With HISS, we obtain for Sn on Hf's site in HfSiO4 [I41/amd] (net spin 1 μB at charge +1 and 0 μB at charge 0) (remark: such values missed their lab check) a ħΩ (charge +1, +1/0 configuration coordinate) of 31 meV, a relaxation energy in charge state 0, from the equilibrium geometry of charge state +1 of 1.74 eV, an electron–phonon coupling strength (Huang–Rhys factor) in charge state 0, from the geometry of charge state +1 of 47, a ħΩ (charge 0, +1/0 configuration coordinate) of 33 meV and an emission FWHM at 0 K for electron capture in charge state +1 of 0.62 eV.

Calculations on atomic H on Ru(10-15) pre-covered by ethylbenzene at 2.4 molecules/nm² (1.69 nm² cell, PhEt: ethylbenzene) with rev-vdW-DF2 (remark: this method missed its lab check on clean surfaces) yield an E_f [reference species: H2(g)] of -0.67 eV.

With PBEsol on r2SCAN geometries, we obtain for Nb solute in W2C [P-31m] (chemical potentials bounded by the elemental phases or spontaneous vacancy formation, competing compounds not considered) (remark: not checked against measurements) a W-rich equilibrium activation enthalpy of interstitial diffusion, with its most stable site as the zero of energy of 8.09 eV and a C-rich equilibrium activation enthalpy of interstitial diffusion, with its most stable site as the zero of energy of 8.19 eV.

With HSE06 on r2SCAN geometries, we obtain for an O atom (bonded to 3 Ga at 1.85 to 1.97 Å) in amorphous Ga2O3 (defect-free, quenched sample 6) (remark: such values missed their lab check; a learned potential made the glass; the sign means little, as η is near 1) a nuclear quadrupole coupling constant C_Q of ¹⁷O of 3.95 MHz.

With rev-vdW-DF2//r2SCAN+rVV10, we obtain for the reaction Zn-O-H* + ZrCl4 → Zn-O-ZrCl3* + HCl (next cycle's ligand exchange; following O-H* + ZnMe2 → O-ZnMe* + CH4 and then O-ZnMe* + H2O → O-Zn(OH)* + CH4; the grafted Zn is bonded to one O and one OH of the surface) on α-cristobalite SiO2(101) with 4.9 single silanols per nm² (1.63 nm² cell) (remark: not checked against measurements) a reactant Ead (negative for exothermic adsorption) of -1.53 eV, an E(separated products) − E(separated reactants) of -0.32 eV, an energy of the separated products relative to the separated reactants for the best site identified of -0.36 eV, a ΔE (separated reactants → adsorbed products, before desorption) of -0.74 eV and an energy of desorption of the volatile reaction product of 0.43 eV.

Calculations on the gas-phase protolysis AlH(C2H5)2 + H2 → AlH2(C2H5) + C2H6 with PBE0-D3(BJ)//ωB97X-D3(BJ) yield a ΔrH(298 K) of -22.3 kJ/mol.

Calculations on TS2 for aqueous In–Sb hydrolysis of In(OH)2(H2O)-SbH2 (InSb cluster model) by H2O (3 further explicit waters, in pure water, hydrolysis; at this point: H transfer) with ωB97M-V/SMD//B3LYP-D4 yield an IAO net charge q(In) of the central atom of 1.57 e and a charge of the departing Sb atom in the intrinsic atomic orbital basis of -0.09 e.

With HSE06, we obtain for a substitutional cadmium impurity at the silicon site in 4H-SiC (4H polytype, charge -1, spin 1/2, on the hexagonal site of Si, about C1 symmetry, nucleus: Si with 4 C at 1.85 to 1.89 Å, 1.85 Å from the atom with the most spin) (remark: the isotropic part lacks core polarization) a ²⁹Si isotropic hyperfine coupling constant of 28.9 MHz and an anisotropic HF interaction constant b for ²⁹Si (defined by A∥ = a + 2b) of -1.04 MHz.

With HSE06, we obtain for wurtzite AlN co-doped with Sr (25% of cation sites) and Sn (25% of cation sites) (fully relaxed, single Al24Sr12Sn12N48 SQS) a static dielectric constant perpendicular to c at fixed strain of 11.48 and an ε33^S (static) of 13.67.

With optB88-vdW//rev-vdW-DF2, we obtain for Ni(acac)2 adsorbed on Ni/Si-terminated NiSi(111) precovered with 5.2 Cl per nm² (1.54 nm² cell, acac: acetylacetonate) (remark: the same calculation in rev-vdW-DF2 missed its lab check on clean surfaces; the layer rearranges into a higher form than its reference, and a lower one may exist; the search may have missed a lower arrangement of the layer) an adsorption energy ΔE_ads (exothermic negative) of -1.44 eV and a ΔΔE_ads vs. clean surface (positive = weaker binding) of 1.21 eV.

With HSE06 ΔSCF on r2SCAN+rVV10 geometries, we obtain for a surface Hf atom (bonded to 3 O and 4 F, and to O of the adsorbate; 2.1 Å below the adsorbate-free surface's top heavy atom) beside intact adsorbed acetone on fluorinated monoclinic HfO2(-111), with 18.3 F per nm² (coverage 0.76 per nm²) (remark: its lab check passed, but had no case like this; the surface is metastable, as it has a lower form; a bond of the surface opens; less sure for a transition metal in a compound) a hafnium 4f7/2 core-electron binding energy shift (ΔCEBE) from the same level in the substrate of 1.03 eV.

With r2SCAN+rVV10//rev-vdW-DF2, we obtain for CHC on Si-precovered (14.4 Si/nm²) Ru/Si-terminated CsCl-type RuSi(110) (simulation cell of 0.97 nm² in the surface plane) (remark: the same calculation in rev-vdW-DF2 missed its lab check on clean surfaces; an adsorbed state may be short-lived) an E_f (vs. CH4(g), H2(g)) of 3.36 eV and a ΔΔE_ads vs. clean surface (positive = weaker binding) of -0.16 eV.

With binary-encounter-Bethe (BEB) theory on G0W0 levels//ωB97X-D3(BJ), we obtain for gaseous BeBr2 (name: beryllium dibromide) (remark: this method missed its lab check) a peak value of the total electron ionisation cross-section Q_ion of 10.0 Å².

Calculations on the protonolysis channel of the gas-phase Ga(CH3)3 + HN(CH3)2 reaction leading to Ga(N(CH3)2)(CH3)2 + CH4 with transition-state theory with Eckart tunneling on PW6B95-D3(BJ)//ωB97X-D3(BJ) (remark: the same calculation in ωB97M-V missed its lab check on rates) yield a log10 k_HPL at 100 °C (k in cm³/molecule/s) of -22.6, a log10 k_HPL at 200 °C (k in cm³/molecule/s) of -21.0, a log10 k_HPL at 300 °C (k in cm³/molecule/s) of -19.9 and a log10 k_HPL at 400 °C (k in cm³/molecule/s) of -19.1.

With optB88-vdW//rev-vdW-DF2, we obtain for SiHCl3* → SiHCl2* + Cl* on NbSi2(10-12), Si-terminated, 3.9 N(CH3)2 nm⁻² precoverage (simulation cell of 1.53 nm² in the surface plane) (remark: not checked against measurements; the surface itself rearranges; the layer rearranges into a higher form than its reference, and a lower one may exist) an energy change of the surface reaction, each species adsorbed on its own of -0.19 eV.

Calculations on the reactant complex of the gas-phase abstraction MoH2(EtCp)2 + CH3 → MoH(EtCp)2 + CH4 (spin multiplicity 2) with ωB97X-D3(BJ) yield an entropy relative to the separated reactants at 298 K and 1 bar of -105.4 J/(mol K), a net charge of the first reactant fragment from Hirshfeld population analysis of 0.00 e and a sum of atomic spin populations over the first reactant of 0.04.

Calculations on Mn on In's site at the P core of the perfect 60° dislocation in InP [F-43m] (Burgers vector 1/2⟨110⟩, line along ⟨110⟩, glide plane (111), core structure: glide set, with a 5/7 ring and a single period, one defect per 16.7 Å of line) with r²SCAN (remark: this method missed its lab check in Si; the core shifts or is rebuilt, so it depends on the defects' spacing; includes the potential of a charged line, which depends on the cell) yield a binding energy to the dislocation, positive if they attract, Fermi level 63% of the way up the gap, charge +2 at the core and -1 in the bulk of 0.23 eV, a defect–dislocation interaction energy at defect charge q = +1, with attraction counted as positive of 1.44 eV and a defect–dislocation interaction energy at defect charge q = -1, with attraction counted as positive of 0.13 eV.

Calculations on diffusion of Y along the Rh(111)–α-Al2O3(0001) coincidence boundary, Al2O3 being Al-terminated (3:1 coincidence cell, rotation angle 30°, Al2O3 strained by -2.2% and -2.2%) with r²SCAN (remark: this method missed its lab check; an idealized interface; the cell's two interfaces act on each other across the thin layer) yield a migration energy of the Y–vacancy pair on Rh sites along [-101] of 2.27 eV and a migration energy of the Y–vacancy pair on Rh sites along [1-21] of 2.27 eV.

Calculations on O3/Ni(100), clean surface (coverage 1.04 per nm², reacted: split into 3 × O (on Ni), 2 O-O bonds opened) with rev-vdW-DF2 (remark: the same calculation in r2SCAN+rVV10 missed its lab check; other products may be lower) yield an adsorption energy with surface reaction, referenced to the gas-phase molecule (exothermic negative) of -8.70 eV.

With r2SCAN+rVV10 on rescaled rev-vdW-DF2 geometries, we obtain for subsurface sulfur occupying an interstitial position in Pd(111) (1.7 S nm⁻², minimum-energy subsurface site no deeper than 2.15 Å) (remark: the same calculation in rev-vdW-DF2 missed its lab check on pure metals; a host atom moved far off its site) a sulfur absorption energy from H2S gas with release of H2 gas (positive = endothermic) of -0.73 eV and a ΔE vs. S(ads) of 1.28 eV.

With RPBE//r2SCAN+rVV10, we obtain for the reaction H2O(g) + CH3* → OH* + CH4(g) (exchange with a surface group; the molecule's H atom bonds to the surface group's C atom, and the rest of the molecule stays on the surface) at a surface In atom on otherwise adsorbate-free InN(10-10) surface (H on an adjacent N, 1.61 nm² surface cell) (remark: not checked against measurements) a pre-reaction adsorption energy, negative when bound of -0.38 eV, an energy of reaction between isolated reactants and isolated products of -0.63 eV, a reaction energy ΔE, separated reactants → adsorbed products (before desorption) of -0.53 eV and a desorption energy of the volatile product of -0.11 eV.

Calculations on sulfur on a lattice site paired with an oxygen interstitial defect in α-Ge (at the measured lattice, charge +1, spin 1/2, about C1 symmetry, nucleus: S with 3 Ge at 2.34 to 2.47 Å, part of the defect, 2.88 Å from the atom with the most spin) with HSE06 yield an e²Qq/h of ³³S of 15.5 MHz, an electric field gradient asymmetry parameter of 0.40, a ∫(ρ↑ − ρ↓) dV over the atom's Voronoi cell of 0.083 electrons, a site-projected net spin of s character (PAW sphere) of 0.029 electrons, a spin-up minus spin-down p occupation in the atom's PAW sphere of 0.026 electrons and an atomic d spin population ρd (PAW sphere) of 0.003 electrons.

Calculations on (111) cleavage through a layer of substitutional In on Si sites in CoSi2 [Fm-3m] (CaF2-type structure, In areal density 2.05 nm⁻² or 1 per 4 in-plane primitive cells, neutral supercell, cut between layers spaced 1.53 Å, Si outermost on both faces) with r2SCAN+rVV10 on r2SCAN geometries (remark: not checked against measurements) yield a rigid ΔW_sep per In atom (doped minus pure crystal) of -1.04 eV, a critical stress σc for rigid cleavage, estimated at the r²SCAN peak-stress opening of 27.6 GPa and a relative change in peak traction compared with the pure crystal, estimated at the r2SCAN peak opening of -13.3 %.

With r2SCAN+rVV10, we obtain for a free-standing (001) film of 6 cation layers cut from monoclinic (P21/c) Hf0.5Zr0.5O2 (Hf and Zr in alternate planes, 2×1 cell, bare, doped with 1 Si for Hf per 53 Å² cell, dopants in the outermost cation layer at the face with the lower vacuum level before doping) (remark: this method missed its lab check; includes a lasting rearrangement of the host) an energy change on moving Si from the middle of the film to this site (negative if favorable) of -1.531 eV per Si.